Within DFT (r2SCAN), Co3 La1 Si2 (Imma, orthorhombic) is found to have a formation energy from the elements of -0.51 eV atom⁻¹.